Simulation summary

[SevenNet-0 (machine-learned potential)] Sn5Ca3 in Cmcm, #63: Debye temperature derived from elastic moduli = 111.5 K
[DFT-PBEsol] Zn2AlGa3Se8 in R-3m: Debye temperature derived from elastic moduli = 277.3 K
[DFT-PBEsol] VB3 in C2/m: Debye temperature derived from elastic moduli = 1230 K
[DFT-PBEsol] Bi2Ru in Pnnm, #58: Debye temperature derived from elastic moduli = 255.2 K
[EAM (force field)] Fe2Co4PdPt5 in Cm: Debye temperature derived from elastic moduli = 288.2 K
[DFT-r2SCAN] Al2CuAsSe2 in F222, #22: Debye temperature derived from elastic moduli = 333.2 K, second-order elastic constant C11 = 131.8 GPa, second-order elastic constant C12 = 33.21 GPa, second-order elastic constant C13 = 57.30 GPa, second-order elastic constant C33 = 101.0 GPa, second-order elastic constant C44 = 43.74 GPa
[DFT-PBEsol] CuLaCaTe3 in P2_1/m, #11: Debye temperature derived from elastic moduli = 164.6 K
[DFT-PBEsol] Cd2Si2P3As in C2, #5: Debye temperature derived from elastic moduli = 354.5 K
[DFT-PBEsol] TaTe2Br2 in C2/m, #12: Debye temperature derived from elastic moduli = 163.2 K
[DFT-PBEsol] In4ScN5 in I4/m, #87: Debye temperature derived from elastic moduli = 524.8 K
[MACE-MPA-0 (machine-learned potential)] Cu4Mg4ScCa in P-1, #2: Debye temperature derived from elastic moduli = 262.0 K
[MACE-MPA-0 (machine-learned potential)] Ba5S4Te in Immm, #71: Debye temperature derived from elastic moduli = 233.5 K
[DFT-PBEsol] LaRuSn in C2/m: Debye temperature derived from elastic moduli = 246.4 K
[PBEsol0] CdMg3S4 in P-43m, #215: Debye temperature derived from elastic moduli = 310.4 K
[DFT-PBEsol] InCuTiMg in P4mm, #99: Debye temperature derived from elastic moduli = 340.4 K
[DFT-r2SCAN] La2Mn2CGe2 in C2/m: Debye temperature derived from elastic moduli = 332.1 K
[PET-OMAD-S (machine-learned potential)] PtCdGe in Pnma, #62 (remark: doubtful: it relaxed to a cell whose proportions differ from the given one's by over 8%): Debye temperature derived from elastic moduli = 197.0 K
[DFT-PBEsol] NbScO4 in C2/m, #12: Debye temperature derived from elastic moduli = 497.9 K
[DFT-PBEsol] Y2O3 in C2/m, #12: Debye temperature derived from elastic moduli = 425.9 K; vs experiment: Y2O3 (bixbyite, Ia-3): Debye temperature = 460 K
[SevenNet-0 (machine-learned potential)] SnLi2S3 in Cc, #9: Debye temperature derived from elastic moduli = 247.7 K
[DFT-PBEsol] Ni2InBi3 in P42/mcm: Debye temperature derived from elastic moduli = 172.1 K
[DFT-r2SCAN] YAgSe2 in P2/m: Debye temperature derived from elastic moduli = 200.3 K
[DFT-PBEsol] ScBiO4 in P2/c: Debye temperature derived from elastic moduli = 430.9 K
[DFT-PBEsol] GaZn3Cu in Cmcm, #63: Debye temperature derived from elastic moduli = 334.5 K